Relaxed structures from a DFT study of Al on Y's site next to a vacancy of O in Y2O3 (Ia-3)

They can include metastable forms, forms that only their symmetry keeps from distorting, and reference structures, such as a clean host or a free molecule. Many lattices were held, and may come from another functional. Learned potentials proposed many of the starting structures, and made any amorphous part.

A supercell with the defect (1 Al, 47 O and 31 Y atoms, charge +1, net moment 1 μB), relaxed in r2SCAN:
79
Lattice="0 10.6089 0 0 0 -10.6089 -10.6089 0 0" pbc="T T T"
Y -0.009 0.055 -10.608
Y -7.902 8.268 -10.571
O -6.817 1.372 -9.558
O -3.804 3.928 -9.556
O -9.09 6.677 -9.556
O -1.479 9.264 -9.589
O -1.017 1.489 -9.252
O -9.545 3.767 -9.267
O -6.333 9.103 -9.258
O -4.251 6.806 -9.227
O -9.217 9.573 -9.218
O -3.938 1.038 -9.132
O -6.688 4.239 -9.14
O -1.361 6.361 -9.128
Y -5.3 2.65 -8.284
Y -10.597 7.968 -8.314
Y -7.616 0.001 -7.96
Y -8.281 5.304 -7.955
Y -2.98 5.31 -7.954
Y -2.31 0 -7.944
Y -10.598 2.654 -7.603
Y -5.295 7.949 -7.604
O -9.233 1.009 -6.829
O -1.368 4.262 -6.792
O -6.689 6.364 -6.766
O -3.944 9.576 -6.78
O -6.346 1.476 -6.655
O -4.255 3.812 -6.679
O -9.542 6.849 -6.653
O -1.023 9.125 -6.68
O -9.107 3.94 -6.372
O -1.491 1.368 -6.336
O -3.801 6.685 -6.339
O -6.835 9.231 -6.347
Y -10.582 0.049 -5.251
Y -7.989 2.312 -5.3
Y -2.657 2.991 -5.294
Y -10.603 5.314 -5.305
Y -5.299 5.294 -5.297
Y -7.932 7.646 -5.251
Y -2.639 8.312 -5.306
Y -5.342 10.584 -5.281
O -3.871 1.367 -4.253
O -6.806 3.907 -4.251
O -1.462 6.715 -4.246
O -9.694 1.673 -4.107
O -1.07 3.845 -3.922
O -6.349 6.783 -3.921
O -4.262 9.11 -3.918
O -3.944 4.245 -3.791
O -9.232 6.399 -3.793
O -8.927 9.436 -3.792
O -1.355 9.567 -3.801
O -6.844 0.95 -3.68
Y -5.337 2.641 -2.99
Y -0.008 7.963 -2.984
Al -8.034 0.013 -2.652
Y -2.312 5.307 -2.652
Y -3.007 10.608 -2.651
Y -7.618 5.293 -2.65
Y -10.59 2.615 -2.386
Y -5.334 7.964 -2.32
O -6.891 9.627 -1.587
O -1.366 1.048 -1.497
O -9.219 4.179 -1.512
O -3.932 6.378 -1.501
O -8.94 1.058 -1.378
O -4.265 1.501 -1.382
O -6.344 3.814 -1.372
O -1.024 6.82 -1.386
O -1.491 3.935 -1.05
O -6.792 6.687 -1.046
O -3.882 9.245 -1.047
Y -5.331 0.036 -0.017
Y -2.654 2.324 -0.011
Y -7.928 2.953 -0.037
Y -10.597 5.286 -0.012
Y -5.286 5.303 0
Y -2.654 7.633 -0.007

A supercell with the defect (1 Al, 47 O and 31 Y atoms, charge +1, net moment 1 μB), relaxed in HSE06:
79
Lattice="0 10.6089 0 0 0 -10.6089 -10.6089 0 0" pbc="T T T"
Y -0.016 0.057 -10.603
Y -7.894 8.267 -10.564
O -6.814 1.375 -9.556
O -3.807 3.928 -9.555
O -9.089 6.677 -9.554
O -1.477 9.263 -9.585
O -1.021 1.489 -9.251
O -9.544 3.771 -9.265
O -6.335 9.108 -9.254
O -4.249 6.804 -9.227
O -9.216 9.571 -9.227
O -3.937 1.042 -9.134
O -6.686 4.24 -9.142
O -1.361 6.363 -9.133
Y -5.299 2.651 -8.286
Y -10.597 7.968 -8.319
Y -7.615 0.004 -7.958
Y -8.285 5.304 -7.955
Y -2.982 5.31 -7.956
Y -2.308 0.001 -7.943
Y -10.598 2.656 -7.602
Y -5.293 7.948 -7.601
O -9.233 1.012 -6.827
O -1.37 4.26 -6.791
O -6.687 6.364 -6.764
O -3.944 9.574 -6.778
O -6.35 1.473 -6.655
O -4.253 3.813 -6.679
O -9.541 6.847 -6.657
O -1.028 9.129 -6.683
O -9.11 3.94 -6.374
O -1.491 1.371 -6.34
O -3.804 6.684 -6.344
O -6.834 9.229 -6.348
Y -10.588 0.058 -5.25
Y -7.995 2.31 -5.297
Y -2.657 2.995 -5.294
Y -10.603 5.313 -5.308
Y -5.297 5.292 -5.297
Y -7.927 7.635 -5.257
Y -2.639 8.314 -5.309
Y -5.343 10.582 -5.283
O -3.878 1.367 -4.252
O -6.803 3.905 -4.249
O -1.458 6.714 -4.249
O -9.704 1.678 -4.113
O -1.072 3.85 -3.922
O -6.349 6.779 -3.923
O -4.261 9.112 -3.92
O -3.942 4.244 -3.793
O -9.229 6.398 -3.802
O -8.94 9.435 -3.789
O -1.36 9.564 -3.807
O -6.852 0.953 -3.679
Y -5.336 2.642 -2.99
Y -0.013 7.956 -2.997
Y -2.306 5.306 -2.653
Y -3.011 10.607 -2.651
Al -8.04 0.008 -2.647
Y -7.614 5.294 -2.649
Y -10.588 2.615 -2.385
Y -5.331 7.961 -2.32
O -6.893 9.619 -1.583
O -1.367 1.051 -1.495
O -9.216 4.18 -1.509
O -3.928 6.378 -1.499
O -8.952 1.058 -1.373
O -4.263 1.498 -1.381
O -6.344 3.818 -1.372
O -1.027 6.819 -1.391
O -1.485 3.936 -1.05
O -3.888 9.245 -1.05
O -6.784 6.688 -1.046
Y -5.328 0.039 -0.014
Y -2.653 2.324 -0.012
Y -7.922 2.965 -0.031
Y -10.595 5.288 -0.014
Y -5.283 5.304 -0.001
Y -2.652 7.631 -0.009

A supercell with the defect (1 Al, 47 O and 31 Y atoms, charge +1, net moment 1 μB), relaxed in PBEsol:
79
Lattice="0 10.6089 0 0 0 -10.6089 -10.6089 0 0" pbc="T T T"
Y -0.014 0.068 -10.594
Y -7.884 8.266 -10.556
O -6.808 1.377 -9.552
O -3.813 3.928 -9.555
O -9.095 6.68 -9.554
O -1.473 9.265 -9.585
O -9.545 3.78 -9.261
O -6.33 9.114 -9.251
O -1.025 1.489 -9.246
O -4.249 6.802 -9.227
O -9.214 9.569 -9.225
O -3.935 1.044 -9.138
O -6.69 4.239 -9.146
O -1.364 6.366 -9.139
Y -5.3 2.652 -8.29
Y -10.598 7.969 -8.324
Y -7.609 0.005 -7.956
Y -8.291 5.304 -7.955
Y -2.987 5.312 -7.957
Y -2.305 0.001 -7.942
Y -10.599 2.657 -7.598
Y -5.293 7.949 -7.597
O -9.23 1.015 -6.821
O -1.373 4.259 -6.788
O -6.692 6.365 -6.763
O -3.941 9.574 -6.775
O -6.349 1.472 -6.656
O -4.253 3.818 -6.682
O -9.543 6.837 -6.662
O -1.029 9.132 -6.686
O -9.116 3.936 -6.374
O -1.482 1.372 -6.338
O -3.811 6.686 -6.345
O -6.825 9.228 -6.35
Y -10.585 0.053 -5.253
Y -7.99 2.309 -5.299
Y -2.658 2.998 -5.296
Y -10.605 5.311 -5.31
Y -5.299 5.294 -5.298
Y -7.93 7.633 -5.26
Y -2.641 8.318 -5.31
Y -5.34 10.584 -5.281
O -3.873 1.369 -4.251
O -6.799 3.907 -4.248
O -1.46 6.71 -4.25
O -9.682 1.661 -4.095
O -1.071 3.845 -3.923
O -6.353 6.778 -3.921
O -4.258 9.116 -3.919
O -3.941 4.243 -3.799
O -9.231 6.394 -3.81
O -8.944 9.42 -3.801
O -1.361 9.561 -3.815
O -6.838 0.956 -3.687
Y -5.334 2.643 -2.994
Y -0.018 7.95 -3.008
Al -8.051 0.015 -2.654
Y -2.306 5.304 -2.653
Y -3.01 10.607 -2.651
Y -7.614 5.295 -2.649
Y -10.588 2.616 -2.378
Y -5.332 7.964 -2.318
O -6.889 9.622 -1.575
O -1.368 1.054 -1.488
O -9.216 4.178 -1.504
O -3.928 6.381 -1.497
O -8.957 1.068 -1.361
O -4.26 1.496 -1.383
O -6.345 3.821 -1.374
O -1.029 6.813 -1.396
O -1.483 3.935 -1.052
O -3.887 9.245 -1.052
O -6.781 6.688 -1.047
Y -5.328 0.04 -0.017
Y -2.655 2.322 -0.012
Y -7.923 2.968 -0.028
Y -10.596 5.29 -0.016
Y -5.284 5.305 -0.001
Y -2.651 7.63 -0.011

A supercell with the defect (1 Al, 47 O and 31 Y atoms, charge +1, net moment 1 μB), relaxed in RPBE:
79
Lattice="0 10.6089 0 0 0 -10.6089 -10.6089 0 0" pbc="T T T"
Y -7.909 8.274 -10.582
O -6.824 1.368 -9.56
O -3.801 3.929 -9.561
O -9.087 6.675 -9.565
O -1.484 9.266 -9.596
O -1.011 1.495 -9.256
O -9.55 3.759 -9.268
O -6.334 9.094 -9.264
O -4.257 6.811 -9.229
O -9.221 9.576 -9.217
O -3.939 1.032 -9.126
O -6.688 4.242 -9.133
O -1.36 6.356 -9.118
Y -5.301 2.649 -8.285
Y -10.597 7.968 -8.317
Y -7.618 0 -7.961
Y -8.282 5.306 -7.956
Y -2.982 5.309 -7.955
Y -2.308 -0.001 -7.944
Y -10.597 2.654 -7.603
Y -5.297 7.949 -7.605
O -9.235 1.003 -6.833
O -1.366 4.266 -6.798
O -6.687 6.361 -6.774
O -3.946 9.58 -6.788
O -6.342 1.483 -6.653
O -4.26 3.803 -6.676
O -9.547 6.859 -6.65
O -1.018 9.119 -6.678
O -9.102 3.943 -6.366
O -1.492 1.364 -6.328
O -3.795 6.682 -6.335
O -6.843 9.235 -6.343
Y -10.577 0.043 -5.25
Y -7.985 2.313 -5.301
Y -2.656 2.991 -5.294
Y -10.603 5.319 -5.305
Y -5.299 5.296 -5.298
Y -2.636 8.31 -5.306
Y -5.34 10.584 -5.282
Y -7.936 7.65 -5.248
O -3.859 1.364 -4.259
O -6.81 3.912 -4.255
O -1.464 6.715 -4.243
O -9.675 1.655 -4.09
O -1.062 3.837 -3.924
O -6.346 6.791 -3.926
O -4.263 9.102 -3.922
O -3.942 4.252 -3.784
O -9.235 6.397 -3.783
O -8.923 9.422 -3.806
O -1.349 9.57 -3.792
O -6.831 0.955 -3.678
Y -5.333 2.642 -2.99
Y -0.002 7.969 -2.973
Al -8.045 0.018 -2.656
Y -2.31 5.309 -2.651
Y -3.005 10.606 -2.651
Y -7.62 5.293 -2.649
Y -10.59 2.615 -2.385
Y -5.334 7.964 -2.321
O -6.886 9.622 -1.592
O -1.362 1.043 -1.506
O -9.223 4.182 -1.517
O -3.933 6.374 -1.507
O -8.936 1.064 -1.355
O -4.267 1.506 -1.379
O -6.341 3.806 -1.369
O -1.013 6.834 -1.374
O -1.497 3.939 -1.045
O -6.801 6.683 -1.043
O -3.874 9.247 -1.044
Y -5.331 0.035 -0.018
Y -0.008 0.054 -0.004
Y -2.654 2.324 -0.011
Y -7.932 2.949 -0.037
Y -10.597 5.285 -0.01
Y -5.289 5.303 0.001
Y -2.654 7.634 -0.005
